HISS gives the (11-20) surface plane of RhMgRbCl6 (P312, #149) (t_film = 6.2 Å) an E_vac − E_CBM of 5.27 eV.
DFT (PBEsol) predicts that the (11-20) surface plane of InScSe2 (R3m, #160) (t_film = 7.6 Å) has an E_vac − E_CBM of 4.06 eV.
SOGGA predicts that the (110) surface plane of CsClF (I4/mmm, #139) (t_film = 6.0 Å) has an E_vac − E_CBM of 2.48 eV.
r²SCAN+SOC predicts that the (11-20) surface plane of YLiPo2 (R-3m, #166) (t_film = 13.1 Å) has an E_vac − E_CBM of 3.47 eV.
hybrid DFT (HSE06) gives the (101) surface of Cu2ZnI4 (I-42m) (5.3 Å film) an E_vac − E_CBM of 2.56 eV.
DFT (LDA) gives the (11-20) surface plane of CaAl2Si2-type Mg2BaAs2 (P-3m1, #164) (t_film = 8.9 Å) an E_vac − E_CBM of 2.65 eV.
TM gives the (001) surface plane of InRbPo (Cmcm, #63) (t_film = 8.3 Å) an E_vac − E_CBM of 2.83 eV.
hybrid DFT (HSE06) gives the (110) surface plane of WTi2CaO8 (C2/m, #12) (t_film = 14.1 Å) an E_vac − E_CBM of 5.09 eV.